DFT results

compound & space group & theory & result \\
\hline
NiZnGe & F-43m & r²SCAN & absorption cross section per particle volume (C$_{abs}$/V) for a small sphere immersed in water, 400 to 700 nm 21 μm²/μm³; absorption cross section per particle volume (C$_{abs}$/V) for a small sphere immersed in water, 700 to 1350 nm 3.1 μm²/μm³ \\
KGeAsTe3 & P21/m & r²SCAN+rVV10 & average Bader volume of K 22.5 Å3; average Bader volume of Ge 21.3 Å3; average Bader volume of As 19.5 Å3; average Bader volume of Te 41.7 Å3 \\
orthorhombic ZnSb & Pbca & r²SCAN+rVV10 & average Bader volume of Zn 17.6 Å3; average Bader volume of Sb 32.8 Å3 \\
Y$_{4}$SiTeSe$_{2}$ & P2/m & r²SCAN+rVV10 & reflectivity for light of wavelength 450 nm 28 %; reflectivity for light of wavelength 550 nm 30 %; reflectivity for light of wavelength 633 nm 31 %; reflectivity for light of wavelength 650 nm 30 % \\